First-principles data

[r²SCAN+rVV10] C24H20N4 (I-42m, no. 121): C 2p PDOS per atom integrated over occupied states = 2.8, occupied C 2p band center relative to the valence band maximum = -5.34 eV, H 1s PDOS per atom integrated over occupied states = 0.7, occupied H 1s band center relative to the valence band maximum = -6.01 eV, N 2p PDOS per atom integrated over occupied states = 3.4, occupied N 2p band center relative to the valence band maximum = -4.07 eV